Calculated properties

When SrNiAgSi (No. 160) (in the unit cell of SrNiCuSi) is calculated with r²SCAN-L, the near-Fermi-level density of states (DOS, window half-width ≈ 0.2 eV) is 0.462 states/eV per atom and the Fermi-surface average of v$_F$ is 5.722 10⁵ m/s.
We ran rSCAN on SrPd$_2$ZnAl (No. 119) and found that its near-Fermi-level density of states (DOS, window half-width ≈ 0.2 eV) is 0.410 states/eV per atom.
We ran MS-B86bl on Ta8Ge (I4/mmm) and found that its near-Fermi-level density of states (DOS, window half-width ≈ 0.2 eV) is 0.904 states/eV per atom.
When La$_2$HfO$_2$ (No. 139) is calculated with PBEsol, the near-Fermi-level density of states (DOS, window half-width ≈ 0.2 eV) is 1.403 states/eV per atom.
When HfTi$_2$N$_2$ (No. 71) is calculated with r2SCAN, the near-Fermi-level density of states (DOS, window half-width ≈ 0.2 eV) is 0.388 states/eV per atom, the Hill-averaged shear modulus G$_H$ is 142.2 GPa, the Hill-averaged Young's modulus is 348.8 GPa, the Poisson's ratio (Hill) is 0.227, the polycrystalline longitudinal sound velocity is 7.022 km/s and the polycrystalline shear wave velocity is 4.175 km/s.
When Ta$_2$NbMo$_5$ (No. 139) is calculated with optB88-vdW, the near-Fermi-level density of states (DOS, window half-width ≈ 0.2 eV) is 0.551 states/eV per atom.
We ran WC on NaLi2CrO4 (I-42m) and found that its near-Fermi-level density of states (DOS, window half-width ≈ 0.2 eV) is 0.514 states/eV per atom, its spin polarization near E$_F$ is 100 % and its largest atomic spin magnetic moment is 0.915 μB.
When Sc$_4$As$_2$PSe (No. 123) is calculated with r²SCAN+rVV10, the near-Fermi-level density of states (DOS, window half-width ≈ 0.2 eV) is 0.212 states/eV per atom.
We ran EV93 on BaMoH6 (R-3m) and found that its near-Fermi-level density of states (DOS, window half-width ≈ 0.2 eV) is 0.158 states/eV per atom, its spin polarization near E$_F$ is 12.98 % and its largest atomic spin magnetic moment is 2.245 μB.
When CuPtCo$_2$O$_4$ (No. 10) is calculated with WC, the near-Fermi-level density of states (DOS, window half-width ≈ 0.2 eV) is 0.356 states/eV per atom.
We ran HSE06 on La3Cu2Zn4 (C2/m) (+2.4% shear strain between [100] and [010]) and found that its near-Fermi-level density of states (DOS, window half-width ≈ 0.2 eV) is 0.669 states/eV per atom, its strain energy is 0.662 meV per atom and its stress in shear is 0.426 GPa.
We ran PBEsol on CoCu$_5$Al (No. 107) and found that its near-Fermi-level density of states (DOS, window half-width ≈ 0.2 eV) is 0.587 states/eV per atom, its spin polarization near E$_F$ is -48.70 % and its largest atomic spin magnetic moment is 1.558 μB.
We ran AM05 on Fe$_3$Co$_4$Ge (No. 123) and found that its near-Fermi-level density of states (DOS, window half-width ≈ 0.2 eV) is 0.903 states/eV per atom, its spin polarization near E$_F$ is -57.61 % and its largest atomic spin magnetic moment is 2.736 μB.
When Co$_4$PtNi$_3$ (No. 12) (under biaxial strain of -2.25% in the (100) plane) is calculated with r2SCAN, the near-Fermi-level density of states (DOS, window half-width ≈ 0.2 eV) is 1.007 states/eV per atom, the spin polarization near E$_F$ is -70.35 % and the largest atomic spin magnetic moment is 1.931 μB.
When Ti$_2$PBi (No. 194) is calculated with PBEsol, the near-Fermi-level density of states (DOS, window half-width ≈ 0.2 eV) is 0.438 states/eV per atom.
We ran mTASK on TiZnAu (No. 107) and found that its near-Fermi-level density of states (DOS, window half-width ≈ 0.2 eV) is 0.451 states/eV per atom, its Fermi-surface average of v$_F$ is 6.017 10⁵ m/s, its spin polarization near E$_F$ is 20.11 % and its largest atomic spin magnetic moment is 1.134 μB.